Calculated properties

We ran optB88-vdW//rev-vdW-DF2 on dissociation of adsorbed N2H4 into 2 adsorbed NH2 on Mo(110) at a Br precoverage of 6.2 nm⁻² (surface cell area 1.12 nm²) (remark: the same calculation in rev-vdW-DF2 missed its lab check on clean surfaces' barriers; any barrier to entering the layer is left out) and found that its transition-state level on the energy profile, with the gas-phase reactant as zero is -1.05 eV.

We ran r2SCAN+rVV10//rev-vdW-DF2 on the reaction AlFI2* → AlFI* + I* on Al/Co-terminated CoAl(110) (remark: the same calculation in rev-vdW-DF2 missed its lab check; the slab's lower magnetic state isn't used) and found that its transition-state level on the energy profile, with the gas-phase reactant as zero is -3.65 eV.

When SiBr3I(ads) → SiBr3(ads) + I(ads) on Si-terminated tetragonal MoSi2(112) is calculated with RPBE//rev-vdW-DF2, the transition-state level on the energy profile, with the gas-phase reactant as zero is 0.72 eV.

We ran optB88-vdW//rev-vdW-DF2 on the reaction Rh(cod)(Cp)* → Rh(cyclo[CCHCHCHCH])(cod)* + H* on Rh(111) precovered with 3.8 NH per nm² (1.57 nm² cell, cod: 1,5-cyclooctadiene) (remark: the same calculation in rev-vdW-DF2 missed its lab check on clean surfaces' barriers; any barrier to entering the layer is left out) and found that its transition-state level on the energy profile, with the gas-phase reactant as zero is -0.85 eV.

We ran optB88-vdW//rev-vdW-DF2 on the reaction Ru(PhEt)(chd)* → Ru(cyclo[CH2CHCHCHCHCH])(PhEt)* + H* on Ru(0001) precovered with 10.1 H per nm² (1.59 nm² cell, PhEt: ethylbenzene, chd: 1,3-cyclohexadiene) (remark: the same calculation in rev-vdW-DF2 missed its lab check on clean surfaces' barriers; the search may have missed a lower arrangement of the layer; any barrier to entering the layer is left out) and found that its transition-state level on the energy profile, with the gas-phase reactant as zero is -0.47 eV.

We ran RPBE//rev-vdW-DF2 on the reaction Cu(hfac)2* → Cu(CF3C(O)CC(CF3)O)(hfac)* + H* on Al-terminated θ-CuAl2(001) precovered with 3.8 C2H5 per nm² (1.83 nm² cell, hfac: hexafluoroacetylacetonate) (remark: the barrier may be too high, as the path starts above the reactants' lowest state; the layer rearranges into a higher form than its reference, and a lower one may exist) and found that its transition-state level on the energy profile, with the gas-phase reactant as zero is 3.14 eV.

We ran RPBE//rev-vdW-DF2 on SiF2I2(ads) → SiF2I(ads) + I(ads) on Si-terminated PtSi(011) (axes b < a < c) (remark: the barrier may be too low, as DFT didn't follow the whole path) and found that its transition-state level on the energy profile, with the gas-phase reactant as zero is 0.56 eV.

When Ir(C2H4)2(acac)(a) → Ir(C2H4)2(a) + acac(a) on iridium(111) (acac: acetylacetonate) is calculated with RPBE//rev-vdW-DF2 (remark: it probably has a faster way to split; DFT didn't follow the whole path), the transition-state level on the energy profile, with the gas-phase reactant as zero is 0.65 eV.

When the reaction Ti(N(CH3)2)2Cl2* → Ti(N(CH3)2)Cl2* + N(CH3)2* on Si-terminated C54-TiSi2(111) precovered with 17.6 Si per nm² (surface cell area 1.36 nm²) is calculated with optB88-vdW//rev-vdW-DF2 (remark: the same calculation in rev-vdW-DF2 missed its lab check on clean surfaces' barriers; the layer has a lower arrangement that the search missed; the saddle has no imaginary mode on a rigid slab; counts from the reactant's rearranged layer; the search may have missed a lower arrangement of the layer; DFT didn't follow the whole path), the transition-state level on the energy profile, with the gas-phase reactant as zero is -0.90 eV.

We ran RPBE//rev-vdW-DF2 on the reaction Si2Cl6* → 2 SiCl3* on Ni-terminated δ-Ni2Si(100) (axes b < a < c) (remark: only an estimate, as no saddle converged) and found that its transition-state level on the energy profile, with the gas-phase reactant as zero is 0.84 eV.

We ran RPBE//rev-vdW-DF2 on surface decomposition of CH3CHCH2* to CH3CHCH* + H* on the Si termination of CoSi2(111) (remark: the saddle has no imaginary mode on a rigid slab) and found that its transition-state level on the energy profile, with the gas-phase reactant as zero is 0.91 eV.

When the surface step Al(Me-amd)Cl2* → AlCl2* + Me-amd* on the Al/Sc-terminated Al3Sc(111) surface (Me-amd: N,N'-dimethylacetamidinate) is calculated with optB88-vdW//rev-vdW-DF2 (remark: the same calculation in rev-vdW-DF2 missed its lab check), the transition-state level on the energy profile, with the gas-phase reactant as zero is -1.21 eV.

We ran RPBE//rev-vdW-DF2 on cyclo[CHCHCHCHCHCHCHCH]* ring opening to CHCHCHCHCHCHCHCH* over Cu(111) (remark: only an estimate, as no saddle converged) and found that its transition-state level on the energy profile, with the gas-phase reactant as zero is 2.24 eV.

When the reaction CoCp2* → Co(cyclo[CCHCHCHCH])(Cp)* + H* on Co/Si-terminated CoSi(100) precovered with 20.5 Co per nm² (surface cell area 1.56 nm²) is calculated with rev-vdW-DF2 (remark: this method missed its lab check on clean surfaces' barriers), the transition-state level on the energy profile, with the gas-phase reactant as zero is -1.35 eV and the transition-state energy relative to that on the clean surface, both referenced to the gas phase is -0.13 eV.